formula  space group  theory  result
AsIn₄P₂Sb  P4̄2m  HSE06  calculated minimum direct band gap 0.506 eV
AgCu₂Gd₃O₆  C2/m  MACE-MPA-0 (machine-learned potential)  volume 17 Å³ per atom